Calculated properties

Q: What does HSE06 ΔSCF on r2SCAN+rVV10 geometries give for an S atom (in C2H5S; bonded to C, and to Zn of the surface; accepting an H bond from O) of reacted EtSH (split into C2H5S (on Zn) and H (on O)) on clean (10-10) surface of wurtzite ZnO (coverage 0.75 per nm²) (remark: not checked against measurements; other products may be lower)?
A: The shift in sulfur 2p3/2 binding energy from that of sulfur bonded to hydrogen and carbon in ethanethiol vapour is -2.58 eV.

Task: estimate the DFT-r2SCAN result for a Zn atom (bonded to 4 O; 1.91 Å from the defect) at an O vacancy (charge 0; the missing O was bonded to 1 In and 3 Zn; nearest metals Zn at 1.9 Å, In at 2.2 Å, Zn at 2.3 Å, Zn at 2.3 Å and In at 3.3 Å) in indium zinc oxide (amorphous, 2 In per 1 Zn) (remark: such values missed their lab check; a learned potential made the glass; includes a lasting rearrangement of the glass).
Answer: QCC C_Q for Zn-67 19.7 MHz and electric-field-gradient (EFG) asymmetry η 0.81

Task: estimate the DD-RSH-CAM result for an antimony-for-germanium substitution in cristobalite-like GeSe2 (space group #122) (remark: a charge may not be stable; this method missed its lab check on levels).
Answer: PL FWHM (300 K, hole capture, initial charge 0) 0.47 eV

Q: What does LC-ωPBE-D3(BJ)/SMD//B3LYP-D4 give for the Si-Si bond rupture of Si(OH)F-Si under attack by water (with help from NH3) in aqueous solution, on an edge of a ten-atom cage of silicon with H caps, as on a (100) face (cluster model) (3 further explicit waters, etchant at 1 mol/L, associative path) (remark: this method missed its lab check)?
A: The complexation free energy at 25 °C (reactant complex minus separated reactants) is -1.1 kJ mol⁻¹, the ΔG_TS1 referenced to the separate reactants (Si–O bond making and H transfer, T = 25 °C) is 41.1 kJ mol⁻¹, the ΔG of the first intermediate (adduct) vs. separated reactants at 25 °C is 8.2 kJ mol⁻¹, the relative Gibbs energy of TS2 (Si-Si cleavage, 25 °C, separated reactants = 0) is 46.6 kJ mol⁻¹, the Gibbs free energy of the second intermediate (bond cleaved, new group on the central atom) relative to the separated reactants at 25 °C is 17.1 kJ mol⁻¹ and the relative Gibbs energy of the third transition state (hydrogen transfer, 25 °C, separated reactants = 0) is 22.5 kJ mol⁻¹.

Q: What does r2SCAN+rVV10//rev-vdW-DF2 give for on Rh(100), the step Rh(cyclo-CH2CHCHCHCHCH)(a) → Rh(a) + cyclo-CH2CHCHCHCHCH(a) (remark: the same calculation in rev-vdW-DF2 missed its lab check; a bond is so stretched that an adsorbate may be little more than its pieces)?
A: The ETS − EIS, with the adsorbed reactant as initial state is 0.30 eV.

Q: What does r2SCAN on r2SCAN+rVV10 geometries give for a C atom (in CH3; bonded to 3 H, and to Pt of the surface) of the adsorbed product of the step GaMe3 → GaMe2* + Me* on pristine platinum (111) substrate (coverage 0.94 per nm²) (remark: the program warned about the relaxation's electronic state; the product may have lower forms)?
A: The ground-state QTAIM charge of C is -0.14 e, the Bader charge on C in the core-hole state, including the charge of the hole is -1.05 e and the screening electrons gained by the adsorbate with the core hole (Bader count, which overstates charge transfer) is 0.78.

Task: estimate the HSE06 on r2SCAN+rVV10 geometries result for 2H-WSe2 (P63/mmc) with Zr on 4.17% of the W sites (6.7×10²⁰ cm⁻³) (bulk layered crystal, periodic array of neutral dopants, at the undoped r2SCAN+rVV10 lattice, no spin-orbit coupling) (remark: not checked against measurements; its carriers are neither clearly free nor bound).
Answer: doping-induced conduction band edge shift (aligned at the host cores) 0.049 eV, conduction-band-edge spectral weight after doping 96 % and zirconium character of the conduction band edge 0.5 %

Task: estimate the rev-vdW-DF2 result for Mg at one N site 4.8 Å deep in the N-terminated ε-TaN(10-11) slab (remark: metastable, as a structure with a displaced host atom lies over 1 eV lower).
Answer: vertical position of Mg above the clean surface's outermost atoms -4.36 Å, Mg displacement from the ideal lattice site 0.72 Å, Mg–N nearest-neighbour distance 2.26 Å, Mg–Ta nearest-neighbour distance 2.34 Å, partial charge on Mg from Bader analysis 1.27 e and maximum host-atom displacement 0.59 Å

Task: estimate the DFT-r2SCAN result for a Ga atom (bonded to 4 O; 3.50 Å from the defect) at an O vacancy with one H 3.9 Å away (charge -1; as H on metal; the missing O was bonded to 2 In and 1 Ga; the metals nearest to the vacant site are In at 1.6 Å, In at 2.0 Å, In at 2.9 Å, In at 3.5 Å and Ga at 3.5 Å) in amorphous InGaZnO4 of low density (5.24 g/cm³) (remark: not checked against measurements; a learned potential made the glass; metals trap two of the electrons, and in HSE06 such forms are almost never as stable as charge +1; without the cell's charged background, about 0.2 eV higher per unit of positive charge; with the core hole its sign may differ).
Answer: initial-state gallium 1s core-electron binding energy minus its mean value in the film without defects 0.12 eV and initial-state gallium 1s core-electron binding energy minus that of the same atom without the defect -0.23 eV

Task: estimate the r2SCAN+rVV10 result for the band of the O-H stretch of weakly hydrogen-bonded OH bonded to Si (the higher in wavenumber of 2 such; 2 modes per cell) at the reacting site before the step Ge-O-H* + HfCl4 → Ge-O-HfCl3* + HCl (earlier: GeCl4 binds at O-H and loses Cl as HCl, then H2O replaces the grafted group's Cl with OH, releasing HCl (three times)) on hydroxylated α-cristobalite SiO2(101) (single silanols, 4.9 OH/nm²) (1.6 nm² cell) (remark: such values missed their lab check in r2SCAN+rVV10).
Answer: ν̃_harm of the band's lowest-wavenumber component 3754 cm^-1 and harmonic wave number of the uppermost mode in the band 3774 cm^-1

Q: What does r2SCAN+rVV10 give for a surface Ni atom (bonded to H and 4 Si, and to C and B of the adsorbate; 0.2 Å above the adsorbate-free surface's top heavy atom) beside intact adsorbed BMe3 on bare, unpassivated NiSi(010) (space group No. 62, Pnma setting, b shortest) (coverage 0.89 per nm²) (remark: the thin slab distorts; the surface is metastable, as it has a lower form)?
A: The interatomic distance between bonded Ni and H atoms is 1.80 Å, the distance from Ni to its nearest bonded Si neighbour is 2.26 Å, the maximum Ni–Si bond length is 2.39 Å, the r(Ni_surf–C_ads) is 2.22 Å and the r(Ni_surf–B_ads) is 2.25 Å.

Task: estimate the r2SCAN + transition-state theory with a kT/h prefactor result for an ordinary C–C bond in the vicinity of the interface of SiO2 with the polar surfaces of 4H-SiC (model 4) (1.1 Å into the 4H-SiC from interface 1, the Si face, (0001), of 4H-SiC against SiO2, total charge 0, reaction: C-C + H2S → C-SH + H-C) (remark: one path at one site in one model; an end point may not be fully relaxed; more than one step, with one saddle converged; not checked against measurements).
Answer: lg(kf/s⁻¹), ZPE-corrected, at 125 °C -24.7 and lg(kf/s⁻¹), ZPE-corrected, at 400 °C -9.1

Q: What does r2SCAN ΔSCF give for an oxygen-for-carbon substitution neighboring antisite silicon on the carbon sublattice in 4H-SiC (4H polytype, charge +2, on the C site with 4 Si at 1.88 to 1.90 Å and the C site with 4 Si at 1.89 Å, atom: C with 4 Si at 1.83 to 1.94 Å, 3.2 Å from the defect) (remark: such values missed their lab check)?
A: The C 1s core-level shift relative to the same site in the perfect crystal is 1.10 eV, the C 1s XPS chemical shift vs. the mean of all carbon sites in the defect-free crystal is 1.13 eV, the initial-state C 1s binding-energy shift with respect to the corresponding site in the pristine crystal is 1.15 eV and the final-state contribution to the C 1s core-level shift relative to the same site in the perfect crystal is -0.05 eV.

Q: What does r2SCAN on HSE06 geometries give for a strontium-for-hafnium substitution neighboring interstitial lithium in baddeleyite-type HfO2 (charge 0, spin 1/2, about C1 symmetry, nucleus: O with 1 O at 2.11 Å and 4 Hf at 2.17 to 2.70 Å, with the most spin) (remark: this charge is never the stable one; in a test radical the isotropic part was over 25% off the all-electron value)?
A: The isotropic part of the ¹⁷O hyperfine tensor is -105 MHz and the anisotropic ¹⁷O hyperfine coupling constant b (A∥ = a + 2b) is -84.8 MHz.

Q: What does RPBE-D3//r2SCAN+rVV10 give for PH3/AlN(10-10) with Al–F capping on every top Al and N–H capping on every top N (coverage 1.08 per nm², intact) (remark: not checked against measurements)?
A: The energy of adsorption, negative when adsorption is favorable is -0.35 eV.

Q: What does RPBE-D3//r2SCAN+rVV10 give for pyridine adsorbed on Si(100)-(2×1), with one Br on each dimer atom (coverage 0.85 per nm², intact) (remark: not checked against measurements)?
A: The energy of adsorption, negative when adsorption is favorable is -0.33 eV.